Computed values

Within r2SCAN+D4, a neutral aluminum monovacancy (site 6 of 6) in ordered Ga0.25Al0.75As (P3m1, no. 156) (64 atoms/cell) (remark: doubtful: the moment doesn't fit the electron count, so bands are partly filled on this k-mesh) is found to have a net spin magnetization integrated over the cell of 1.206 μ_B and a maximum site-projected spin moment of 0.309 μ_B.

Within HSE, titanium on the vanadium site in Ba2V2O5 (P4/mmm, no. 123) (1/8 substitution) (remark: doubtful: the cells may be in different spin or electronic states, so their differences needn't come from the stated change) is found to have a net spin magnetization integrated over the cell of 14.13 μ_B.

Within GGA-PBEsol, rhenium on the magnesium site in zincblende MgSe (1/27 substitution) is found to have a net spin magnetization integrated over the cell of 0.987 μ_B and a maximum site-projected spin moment of 0.361 μ_B.

Silicon on the arsenic site in Na3AsSe3 (R3c, no. 161) (1/4 substitution) was studied in GGA-PBEsol, where its net spin magnetization integrated over the cell equals 0.998 μ_B and its maximum site-projected spin moment equals 0.193 μ_B.

Within GGA-PBEsol, zinc on the titanium site in cubic SrTiO3 (Pm-3m, no. 221) (1/8 substitution) (remark: doubtful: the moment doesn't fit the electron count, so bands are partly filled on this k-mesh) is found to have a net spin magnetization integrated over the cell of 1.351 μ_B and a maximum site-projected spin moment of 0.160 μ_B.

Within r2SCAN+D3(BJ), a neutral titanium monovacancy (6-fold site) in HfTi2VO8 (Cm, no. 8) (36 atoms/cell) is found to have a net spin magnetization integrated over the cell of 1 μ_B and a maximum site-projected spin moment of 0.780 μ_B.

A neutral aluminum monovacancy (site 2 of 2) in ordered Sc0.625Al0.375N (P4mm, no. 99) (32 atoms/cell) was studied in r2SCAN+SOC (remark: doubtful: the moment doesn't fit the electron count, so bands are partly filled on this k-mesh), where its net spin magnetization integrated over the cell equals 2.48 μ_B, its maximum site-projected spin moment equals 0.491 μ_B and its largest magnitude of the atomic orbital moment μ_L equals 0.001 μ_B.

Within r²SCAN, lithium on the zinc site (site 2 of 4) in BeZn4Se3Te2 (Imm2, no. 44) (1/12 substitution) (remark: doubtful) is found to have a net spin magnetization integrated over the cell of 0.167 μ_B and a maximum site-projected spin moment of 0.030 μ_B.